First-principles data

With HSE06 hybrid DFT, we obtain for a neutral tantalum interstitial (Ta$_{i}$) in hexagonal Ta$_4$SnC$_2$As in P-6m2 (32-atom cell) an electronic density of states near the Fermi level (within about 0.4 eV) of 0.296 states/eV per atom.
With r2SCAN meta-GGA, we obtain for a substitutional iron impurity at the nickel site (Fe$_{Ni}$) in rhombohedral BaH$_2$Ni$_3$V$_2$O$_{10}$ in R-3m (1 in 6) (remark: not the ground state) a net magnetic moment of the simulation cell (spin only) of 14 μ_B and a largest atomic spin magnetic moment of 3.430 μ_B.
Calculations on rhombohedral PtNi$_2$Sn$_4$ in R-3m with DFT (PBEsol) yield a second-order elastic constant C$_{33}$ of 210.6 GPa, a second-order elastic constant C$_{44}$ of 63.06 GPa, a Poisson's ratio (Hill) of 0.308, a longitudinal wave speed c$_L$ in a polycrystal of 4.349 km s⁻¹, a polycrystalline transverse sound velocity of 2.291 km s⁻¹ and a Debye temperature derived from elastic moduli of 286.6 K.
With r2SCAN meta-GGA, we obtain for rhombohedral SrY$_4$Se$_5$ in R-3m a lattice parameter a of 4.142 Å and a c-axis lattice parameter of 50.55 Å.
With r2SCAN meta-GGA, we obtain for a neutral gold interstitial (Au$_{i}$) in tetragonal BaAuIn$_3$ in I4mm (25-atom cell, from the pure elements) a ΔE$_f$ of 0.67 eV.
With r2SCAN meta-GGA, we obtain for a neutral Ge vacancy in Sr4Zn3Ge in Pmm2 (32-atom cell) an electronic density of states near the Fermi level (within about 0.4 eV) of 0.714 states/eV per atom.
Calculations on neutral indium on the gallium site (In$_{Ga}$) (site 1 of 4) in tetragonal MgIn$_2$Ga$_9$ in P4/mmm (24-atom cell) with DFT (PBEsol) yield a mean outward NN displacement Δr around the defect of 0.050 Å and a maximum displacement of a host atom from its unrelaxed position of 0.134 Å.
With r2SCAN meta-GGA, we obtain for K4Bi3SbS4Se4 in Cm (remark: doubtful: it includes the strain energy of another functional's geometry) a formation enthalpy of -0.88 eV per atom.
With HISS, we obtain for the (11-20) surface of Zr2Ni3Sn2 in R3m (4.3 Å film) an electronic density of states near the Fermi level (within about 0.2 eV) of 0.732 states/eV per atom.
Calculations on the (100) face of tetragonal B$_5$N$_4$P in I-4 (6.0 Å film) with r2SCAN meta-GGA yield an electron affinity of 3.93 eV.
Calculations on monoclinic HfSnS$_2$Te$_2$ in P2/m with rev-vdW-DF2 yield a formation enthalpy of -0.70 eV per atom.
Calculations on trigonal Hf$_3$Zr$_3$NiBi$_2$ in P31m with HSE06 hybrid DFT yield an electronic density of states near the Fermi level (within about 0.4 eV) of 0.502 states/eV per atom.